Computed values

Compound, Space group, Method, ΔE_f [eV/atom]
HgInBr, F-43m, DFT (PBEsol), -0.39